First-principles data

[DFT-r2SCAN] ordered Si0.5Ge0.5 (space group Cmc21) (remark: doubtful): mixing energy relative to Si and Ge in the P63/mmc structure = 14.69 meV per atom